At the r²SCAN+rVV10 level, Pu₄PCl₅ (C2/m, no. 12) shows an electron density of states mass of 9.0 m_e, an effective density of conduction states at 300 K of 6.8e+20 per cm³, a distance to the next conduction band of its spin of 0.00 eV, a hole mass of 2.5 m_e, a hole density of states mass of 4.2 m_e and an effective density of valence states at 300 K of 2.2e+20 per cm³.
At the r2SCAN meta-GGA level, ordered ZnTe₀.₂Se₀.₈ (I4̄m2, no. 119) shows an electron density of states mass of 0.13 m_e, an effective density of conduction states at 300 K of 1.1e+18 per cm³, a distance to the next conduction band of 1.34 eV, a hole mass of 0.61 m_e, a hole density of states mass of 2.0 m_e and an effective density of valence states at 300 K of 7.1e+19 per cm³.
According to r2SCAN meta-GGA, Sc3Ag3Sb4 (I-43d) has an electron density of states mass of 0.62 m_e, an effective density of conduction states at 300 K of 1.2e+19 per cm³, a distance to the next conduction band of 0.00 eV, a hole mass of 0.92 m_e, a hole density of states mass of 4.5 m_e and an effective density of valence states at 300 K of 2.4e+20 per cm³.
According to r²SCAN+U, BaFeAs₂O₈ (C2/m, no. 12) has an electron density of states mass of 11 m_e, an effective density of conduction states at 300 K of 9.4e+20 per cm³, a distance to the next conduction band of its spin of 1.56 eV, a hole mass of 9.5 m_e, a hole density of states mass of 12 m_e and an effective density of valence states at 300 K of 1.1e+21 per cm³.
At the r²SCAN+U level, ULi₂Cs₃Cl₉ (P3̄m1, no. 164) shows an electron density of states mass of 8.1 m_e, an effective density of conduction states at 300 K of 5.8e+20 per cm³, a distance to the next conduction band of its spin of 0.00 eV, a distance to the conduction bottom of the other spin of 0.93 eV, a hole mass of 24 m_e and a hole density of states mass of 6.3 m_e.
At the r²SCAN+rVV10 level, CsHIF (Cm) shows an electron density of states mass of 0.37 m_e, an effective density of conduction states at 300 K of 5.7e+18 per cm³, a distance to the next conduction band of 0.69 eV, a hole mass of 3.0 m_e, a hole density of states mass of 3.2 m_e and an effective density of valence states at 300 K of 1.4e+20 per cm³.
According to r²SCAN+rVV10, Cs2BaU2Se7 (I4/mmm) has an electron density of states mass of 9.3 m_e, an effective density of conduction states at 300 K of 7.1e+20 per cm³, a distance to the next conduction band of its spin of 0.00 eV, a hole mass of 1.2 m_e, a hole density of states mass of 2.5 m_e and an effective density of valence states at 300 K of 1e+20 per cm³.
According to r²SCAN+U, LiMnO2 (Pmmn) has an electron density of states mass of 3.9 m_e, an effective density of conduction states at 300 K of 1.9e+20 per cm³, a distance to the next conduction band of its spin of 0.05 eV, a hole mass of 1.1 m_e, a hole density of states mass of 3.3 m_e and an effective density of valence states at 300 K of 1.5e+20 per cm³.
At the r2SCAN meta-GGA level, CsTcF6 (R-3m) shows an electron density of states mass of 6.5 m_e, an effective density of conduction states at 300 K of 4.2e+20 per cm³, a distance to the next conduction band of its spin of 4.17 eV, a distance to the conduction bottom of the other spin of 0.93 eV, a hole mass of 24 m_e and a hole density of states mass of 10 m_e.
At the r²SCAN+rVV10 level, C₄H₁₀O₃S (P2₁/c, no. 14) shows an electron density of states mass of 1.9 m_e, an effective density of conduction states at 300 K of 6.5e+19 per cm³, a distance to the next conduction band of 0.03 eV, a hole mass of 9.9 m_e, a hole density of states mass of 11 m_e and an effective density of valence states at 300 K of 9.5e+20 per cm³.
At the r2SCAN meta-GGA level, SnCaF₆ (R3̄, no. 148) shows an electron density of states mass of 0.75 m_e, an effective density of conduction states at 300 K of 1.6e+19 per cm³, a distance to the next conduction band of 3.97 eV, a hole mass of 16 m_e, a hole density of states mass of 27 m_e and an effective density of valence states at 300 K of 3.5e+21 per cm³.
According to r²SCAN+rVV10, PaTlBr₆ (C2/m, no. 12) has an electron density of states mass of 33 m_e, an effective density of conduction states at 300 K of 4.7e+21 per cm³, a distance to the next conduction band of 0.12 eV, a hole mass of 2.4 m_e, a hole mass within layers of 4.7 m_e and a hole density of states mass of 3.7 m_e.
According to r2SCAN meta-GGA, Tl3AgMg2F9 (C2/m) has an electron density of states mass of 9.0 m_e, an effective density of conduction states at 300 K of 6.7e+20 per cm³, a distance to the next conduction band of its spin of 3.92 eV, a hole mass of 2.0 m_e, a hole density of states mass of 3.7 m_e and an effective density of valence states at 300 K of 1.8e+20 per cm³.
At the r²SCAN+rVV10 level, Ra3P2S8 (P-3m1) shows an electron density of states mass of 0.49 m_e, an effective density of conduction states at 300 K of 8.6e+18 per cm³, a distance to the next conduction band of 0.51 eV, a hole mass of 1.1 m_e, a hole density of states mass of 2.0 m_e and an effective density of valence states at 300 K of 7.1e+19 per cm³.
According to r2SCAN meta-GGA, cubic Y₂O₃ (Ia3̄, no. 206) has an electron density of states mass of 0.56 m_e, an effective density of conduction states at 300 K of 1.1e+19 per cm³, a distance to the next conduction band of 0.47 eV, a hole mass of 4.6 m_e, a hole density of states mass of 13 m_e and an effective density of valence states at 300 K of 1.1e+21 per cm³.
At the r2SCAN meta-GGA level, W₂CuBiO₈ (P1̄, no. 2) shows an electron density of states mass of 3.4 m_e, an effective density of conduction states at 300 K of 1.6e+20 per cm³, a distance to the next conduction band of 0.33 eV, a hole mass of 4.8 m_e, a hole density of states mass of 6.3 m_e and an effective density of valence states at 300 K of 3.9e+20 per cm³.
According to r²SCAN+U+rVV10, VInK₂Cl₆ (P1̄, no. 2) has an electron density of states mass of 7.4 m_e, an effective density of conduction states at 300 K of 5e+20 per cm³, a distance to the next conduction band of its spin of 1.18 eV, a hole mass of 0.94 m_e, a hole density of states mass of 1.3 m_e and an effective density of valence states at 300 K of 3.7e+19 per cm³.
According to r²SCAN+rVV10, AuBiF₈ (P2₁/m, no. 11) has an electron density of states mass of 4.7 m_e, an effective density of conduction states at 300 K of 2.6e+20 per cm³, a distance to the next conduction band of 0.02 eV, a hole mass of 4.1 m_e, a hole density of states mass of 8.8 m_e and an effective density of valence states at 300 K of 6.6e+20 per cm³.
At the r2SCAN meta-GGA level, EuHfS3 (Pnma) shows an electron density of states mass of 0.66 m_e, an effective density of conduction states at 300 K of 1.3e+19 per cm³, a distance to the next conduction band of its spin of 0.04 eV, a hole density of states mass of 37 m_e, an effective density of valence states at 300 K of 5.6e+21 per cm³ and a distance to the next valence band of its spin of 0.00 eV.
According to r²SCAN+rVV10, TaCaK₅P₄ (Cc, no. 9) has an electron density of states mass of 3.6 m_e, an effective density of conduction states at 300 K of 1.7e+20 per cm³, a distance to the next conduction band of 0.28 eV, a hole mass of 5.3 m_e, a hole density of states mass of 6.6 m_e and an effective density of valence states at 300 K of 4.3e+20 per cm³.
According to r²SCAN+rVV10, InK₂RbI₄ (P2/m, no. 10) has an electron density of states mass of 0.75 m_e, an effective density of conduction states at 300 K of 1.6e+19 per cm³, a distance to the next conduction band of 0.60 eV, a hole mass of 2.9 m_e, a hole density of states mass of 6.4 m_e and an effective density of valence states at 300 K of 4e+20 per cm³.
At the r2SCAN meta-GGA level, ZrAgNaSe₃ (P2₁/m, no. 11) shows an electron density of states mass of 0.92 m_e, an effective density of conduction states at 300 K of 2.2e+19 per cm³, a distance to the next conduction band of 0.23 eV, a hole mass of 0.70 m_e, a hole density of states mass of 1.1 m_e and an effective density of valence states at 300 K of 2.9e+19 per cm³.
According to r²SCAN+rVV10, C₁₄H₁₀FN₃O (P1̄, no. 2) has an electron density of states mass of 4.8 m_e, an effective density of conduction states at 300 K of 2.6e+20 per cm³, a distance to the next conduction band of 0.26 eV, a hole mass of 5.7 m_e, a hole density of states mass of 7.8 m_e and an effective density of valence states at 300 K of 5.4e+20 per cm³.
According to r2SCAN meta-GGA, NbKSiO₅ (C2/c, no. 15) has an electron density of states mass of 3.6 m_e, an effective density of conduction states at 300 K of 1.7e+20 per cm³, a distance to the next conduction band of 0.20 eV, a hole mass of 3.9 m_e, a hole density of states mass of 5.7 m_e and an effective density of valence states at 300 K of 3.4e+20 per cm³.
At the r²SCAN+U level, Mg3FeCr8O16 (P1) shows an electron density of states mass of 3.4 m_e, an effective density of conduction states at 300 K of 1.6e+20 per cm³, a distance to the next conduction band of its spin of 0.04 eV, a hole mass of 33 m_e, a hole density of states mass of 13 m_e and an effective density of valence states at 300 K of 1.2e+21 per cm³.
According to r²SCAN+rVV10, Rb2MgThSe4 (P2/m) has an electron density of states mass of 1.1 m_e, an effective density of conduction states at 300 K of 2.9e+19 per cm³, a distance to the next conduction band of 0.81 eV, a hole mass of 1.4 m_e, a hole density of states mass of 2.4 m_e and an effective density of valence states at 300 K of 9.5e+19 per cm³.
At the r2SCAN meta-GGA level, HfInF₅ (P2₁/c, no. 14) shows an electron density of states mass of 4.0 m_e, an effective density of conduction states at 300 K of 2e+20 per cm³, a distance to the next conduction band of 0.12 eV, a hole mass of 4.5 m_e, a hole density of states mass of 11 m_e and an effective density of valence states at 300 K of 9.5e+20 per cm³.
According to r2SCAN meta-GGA, BaZnC₂N₄ (Pbca, no. 61) has an electron density of states mass of 1.1 m_e, an effective density of conduction states at 300 K of 2.7e+19 per cm³, a distance to the next conduction band of 0.05 eV, a hole mass of 5.4 m_e, a hole density of states mass of 6.7 m_e and an effective density of valence states at 300 K of 4.3e+20 per cm³.
At the r²SCAN+U level, Ra2NiTe3O12 (R-3m) shows an electron density of states mass of 0.38 m_e, an effective density of conduction states at 300 K of 5.9e+18 per cm³, a distance to the next conduction band of its spin of 1.14 eV, a hole mass of 3.8 m_e, a hole density of states mass of 3.7 m_e and an effective density of valence states at 300 K of 1.8e+20 per cm³.
At the r²SCAN+U level, PdNi₆O₈ (Fm3̄m, no. 225) shows an electron density of states mass of 2.0 m_e, an effective density of conduction states at 300 K of 6.9e+19 per cm³, a distance to the next conduction band of its spin of 0.78 eV, a hole mass of 1.4 m_e, a hole density of states mass of 2.1 m_e and an effective density of valence states at 300 K of 7.8e+19 per cm³.
According to r²SCAN+rVV10, C₃H₁₀N₂O₅ (Pna2₁, no. 33) has an electron density of states mass of 4.6 m_e, an effective density of conduction states at 300 K of 2.5e+20 per cm³, a distance to the next conduction band of 0.00 eV, a hole mass of 18 m_e, a hole density of states mass of 17 m_e and an effective density of valence states at 300 K of 1.8e+21 per cm³.
At the r2SCAN meta-GGA level, Ti₁₁Ba₄O₂₆ (P1, no. 1) shows an electron density of states mass of 5.9 m_e, an effective density of conduction states at 300 K of 3.6e+20 per cm³, a distance to the next conduction band of 0.09 eV, a hole mass of 9.5 m_e, a hole density of states mass of 9.3 m_e and an effective density of valence states at 300 K of 7.2e+20 per cm³.